First-principles data

Compound & System & Functional & Remark & Initial-state oxygen 1s core-electron binding energy minus its mean value in the film without defects [eV] & Initial-state O 1s core-level binding energy shift relative to the same atom in the defect-free structure [eV] \\
\hline
amorphous InGaZnO4 generated with a cooling rate of 270 K/ps & O atom (bonded to 1 In, 1 Ga and 1 Zn; 3.13 Å from the defect) at an O vacancy (charge +2; the missing O was bonded to 2 In and 2 Zn; nearest metals Zn at 1.6 Å, Zn at 1.9 Å, In at 2.5 Å, In at 2.6 Å and Ga at 3.0 Å) & DFT (r2SCAN) & not checked against measurements; a learned potential made the glass; includes a lasting rearrangement of the glass; without the cell's charged background, about 0.2 eV higher per unit of positive charge; with the core hole its sign may differ & 0.02 & -0.15 \\